Calculated properties

With HSE03, we obtain for the (10$\bar{1}$0) surface plane of HfCu$_2$Al (P6$_3$/mmc) (7.2 Å film) a WF of 3.93 eV.

With DFT-r2SCAN, we obtain for the (100) surface plane of BaMgIn$_3$ (I$\bar{4}$m2) (7.2 Å film) a WF of 3.60 eV.

With DFT-r2SCAN, we obtain for Sr$_4$PSbICl (P2/m) (remark: doubtful: the cell and its end members may not have kept one structure) a mixing enthalpy with respect to P2/m Sr$_4$PSbI$_2$ and P2/m Sr$_4$PSbCl$_2$ of 32.93 meV atom⁻¹.

Calculations on the (0001) surface plane of RhZn$_2$Ga (P6$_3$/mmc) (15.8 Å film) with DFT (LDA) yield a N(E) within ~0.2 eV of E$_F$ of 0.471 states/eV per atom.